First-principles data

AgTiO(AsO4) [Pna21] was studied in r²SCAN+rVV10, where its calculated energy gap equals 2.7 eV. BiSnSiPS6 [R3] was studied in r2SCAN meta-GGA, where its net magnetization equals 0.0 μB/atom. Within HSE06 hybrid DFT, NaMo2O4 [P-1] (no spin) is found to have a calculated minimum direct energy gap of 0.87 eV and a density of 5.44 g/cm^3. the half-Heusler zirconium nickel tin(210) surface [F-43m] (no spin) was studied in r2SCAN meta-GGA (remark: may be polar), where its surface energy γ equals 2.1 J m-2. Within DFT (PBEsol), KMgPO4 [P63] is found to have a density of 2.52 g/cm^3. Cd6InSb4I3 [R3] (temperature: 300) was studied in Boltzmann equation in r²SCAN+rVV10, where its mean phonon thermal conductivity κph at 300 K calculated using r2SCAN with van der Waals corrections equals 0.64 W m⁻¹ K⁻¹, its worst-direction phonon thermal conductivity kph at 300 K (Boltzmann transport, r2SCAN) equals 0.61 W m⁻¹ K⁻¹, its max-to-min anisotropy ratio of the phonon thermal conductivity at 300 K from r²SCAN BTE calculations equals 1.07, its mean relative phonon linewidth at 300 K (BTE, r2SCAN) equals 6.17 % and its proportion of κL due to wave-like phonon tunnelling at 300 K (Boltzmann equation, r2SCAN) equals 23.23 %. BaLa2ZnS5 [I4/mcm] was studied in r2SCAN meta-GGA, where its density equals 4.86 g/cm^3, its energy relative to the most stable decomposition products equals -8 meV per atom and its cohesion energy equals 5.07 eV atom⁻¹. GaAl3N4 [I-42m] (temperature: 300) was studied in Boltzmann equation in r²SCAN, where its r2SCAN BTE lattice thermal conductivity at 300 K, averaged over x, y and z equals 107.62 W m⁻¹ K⁻¹, its smallest principal value of the lattice thermal conductivity tensor at 300 K calculated with the r²SCAN functional equals 104 W m⁻¹ K⁻¹, its max-to-min anisotropy ratio of the phonon thermal conductivity at 300 K from r²SCAN BTE calculations equals 1.05, its mean relative phonon linewidth at 300 K (BTE, r2SCAN) equals 0.25 % and its proportion of κL due to wave-like phonon tunnelling at 300 K (Boltzmann equation, r2SCAN) equals 0.25 %.